Calculated properties

Calculations on the Cu Σ11(113) GB in a 4× cell with a tight-site vacancy and C dopants (interstitial site 1 plus loose substitutional site) with r2SCAN (CP2K, on a learned potential's structure) yield a specific resistance AR of 0.551 fΩ m².

With PET-MAD (a learned potential), we obtain for the Σ = 11 (113) boundary in rhodium with fluorine segregated to the large-volume substitutional site a segregation energy normalised per defect of -1.43 eV and a grain boundary excess volume of 0.982 angstrom.

Calculations on Si hopping along O-Si⁴⁺-O at a Si(110)/SiO2 interface, model A (around 8: Si-O-Si 129° and 153°) at +3.2% strain with PET-MAD (a learned potential) yield a site energy difference (final site minus initial site) of -0.553 eV and an activation energy for migration of 0.416 eV.

Calculations on a Σ3(112) Cu grain boundary co-doped with Si and B at interstitial positions 1 and 2 respectively with r2SCAN (CP2K, on a learned potential's structure) yield a specific resistance AR of 0.7348 fΩ m².

With r2SCAN (VASP, on a learned potential's structure), we obtain for the O diffusion step Si(2+)–Si(3+)–O at the interface of SiO2 with (001)-oriented silicon (structural model B, entry 15, r(Si–Si) = 2.32 Å, θ(Si–O–Si) = 138°) a site energy difference (final site minus initial site) of 6.95 eV and an activation energy for migration of 7.39 eV.

Calculations on B for Si in plane 2 (site 4, with 1 Hf and 4 Si as neighbours) at a contact of amorphous Hf0.50Si0.50 on Si, sample 1 with a tunnelling model on r2SCAN (VASP, relaxed, spin orbit: False) yield a log10 of the specific contact resistivity in Ω·cm² of -9.13.

With PET-MAD (a learned potential), we obtain for the Si⁰ → Si²⁺ → O hop of B in Si(001)/SiO2 interface model B (entry 28, d_Si-Si = 2.36 Å, θ_Si-O-Si = 143°, strain ε = +6.0%) a site energy difference (final site minus initial site) of -0.0991 eV and an activation energy for migration of 1.66 eV.

Calculations on a single molecule of H2(H3SiO)Si-OH with B3LYP-D4 (Psi4) yield a Si-O bond energy of 5.384 eV and a reaction energy with a CF radical of -1.973 eV.